## aminated monoclinic HfO2(001), with 3.8 bridging NH2 and 3.8 bridging OH per nm², surface Hf atom (bonded to 5 O and N, and to Cl of the adsorbate; 1.3 Å below the adsorbate-free surface's top heavy atom) beside intact adsorbed Cl2, coverage 0.95 per nm²
HSE06 ΔSCF on r2SCAN+rVV10 geometries results
remark: its lab check passed, but had no case like this; the surface is metastable, as it has a lower form; its calibration, in a metal, may not carry over; at best metastable, as a reacted form is lower; a bond of the surface opens; less sure for a transition metal in a compound
Hf 4f7/2 BE (vs. E_vac of the adsorbate-free surface, one-point calibration to experiment): 20.64 eV